Computed values

| Crystal | Space group | Case | Theory | Remark | Result |
|---|---|---|---|---|---|
| In3 Te4 Tl1 Zr1 | P-1 | - | MACE-MPA-0 (machine-learned potential) | - | formation energy -0.4 eV per atom |
| β′-MoO3 | - | manganese-on-molybdenum substitution (MnMo) (4-fold site), 1 in 8 | DD-r2SCANH | - | calculated energy gap between occupied and unoccupied states 2.287 eV; net spin magnetisation per cell 1 Bohr magnetons; largest local spin magnetic moment μ_spin 1.642 Bohr magnetons |
| Cd1 Se1 | R3m | neutral selenium vacancy (VSe) (site 1 of 3), 24-atom cell, Se-rich | MACE-MPA-0+D3(BJ) (machine-learned potential) | - | E_form 2.6 eV |
| CaCl2 | Pbcn | Na substituting for Ca, 1 in 8 | DFT (r2SCAN) | - | lattice parameter along the a axis 6.154 Å; cell length b 7.772 Å; c lattice constant 6.960 Å; average bond length at the dopant site (6 nearest neighbors) 2.787 Å; volume change per atom -0.102 % |
| YRhNiB2C | I-4m2 | (100) surface, 5.4 Å film | MACE-MPA-0 (machine-learned potential) | - | surface formation energy 1.9 J/m^2 |
| trigonal Ti2C | R-3m | phosphorus-on-carbon substitution (PC), 1 in 12 | DFT (PBEsol) | doubtful: it relaxed to a cell whose proportions differ from the given one's by over 8% | density of states within about 0.4 eV of the Fermi energy 0.648 states/eV per atom |
| B1 MgO | - | rhenium-on-magnesium substitution (ReMg), 1 in 27 | SevenNet-0 (machine-learned potential) | - | ΔE_sub 7.7 eV |
| Ba3AlN3 | P63/m | (11-20) surface, 8.0 Å film | PET-OMat-S (machine-learned potential) | - | surface formation energy 0.7 J/m^2 |